DFT results

| Compound | Case | Functional | Remark | Result |
|---|---|---|---|---|
| layer of atomic molybdenum adsorbed on the silicon-terminated (10-11) face of hexagonal MoSi2 | 1.07 nm² cell | rev-vdW-DF2 | not checked against measurements; the surface itself rearranges; at best metastable in rev-vdW-DF2; may be far too high, as forms that rebuild the surface were set aside | average formation energy per adsorbate with respect to solid Mo, 19.7 adsorbates/nm² 0.63 eV |
| an adlayer of Al(CH3) on Al/Ir-terminated IrAl(110) | 1.02 nm² cell | optB88-vdW//rev-vdW-DF2 | not checked against measurements | adsorbate formation energy averaged over the layer, 1.0 nm⁻², with chemical potentials set by Al(s), CH4(g) and H2(g) -1.36 eV; adsorbate formation energy averaged over the layer, 2.9 nm⁻², with chemical potentials set by Al(s), CH4(g) and H2(g) -1.34 eV; adsorbate formation energy averaged over the layer, 3.9 nm⁻², with chemical potentials set by Al(s), CH4(g) and H2(g) -1.31 eV; adsorbate formation energy averaged over the layer, 5.9 nm⁻², with chemical potentials set by Al(s), CH4(g) and H2(g) -1.23 eV; adsorbate formation energy averaged over the layer, 6.8 nm⁻², with chemical potentials set by Al(s), CH4(g) and H2(g) -1.11 eV; adsorbate formation energy averaged over the layer, 7.8 nm⁻², with chemical potentials set by Al(s), CH4(g) and H2(g) -0.95 eV |
| layer of H adatoms on the (111) surface of Rh | 1.01 nm² cell | optB88-vdW//rev-vdW-DF2 | - | E_f per adsorbate at 13.9 nm⁻² (average, referenced to H2(g)) -0.43 eV; E_f per adsorbate at 15.9 nm⁻² (average, referenced to H2(g)) -0.43 eV; E_f per adsorbate at 19.9 nm⁻² (average, referenced to H2(g)) -0.29 eV; E_f per adsorbate at 23.8 nm⁻² (average, referenced to H2(g)) -0.20 eV |
| CH3O adlayer on the Al-terminated Al3Ti(110) surface | 1.4 nm² cell | rev-vdW-DF2 | not checked against measurements; the surface itself rearranges; at best metastable in rev-vdW-DF2 | average formation energy per adsorbate at a coverage of 10.7 nm⁻², relative to gas-phase CH4, H2O and H2 -0.09 eV |